Simulation summary

- aluminum nitride (AlN) in P6₃mc, ordered alloy with scandium at a site fraction x = 1/6 on the aluminum sublattice, wurtzite structure, neutral Al5ScN6 cell of symmetry P31m, in tension along [0001], other stresses relaxed: r2SCAN shortest interatomic distance d(Al–N) at the highest stress for pairs that were neighbours before straining 1.88 angstrom, longest Al-N distance at maximum stress among pairs that are neighbours in the undeformed lattice 2.25 angstrom, shortest interatomic distance d(Sc–N) at the highest stress for pairs that were neighbours before straining 2.08 angstrom, longest Sc-N distance at maximum stress among pairs that are neighbours in the undeformed lattice 2.31 angstrom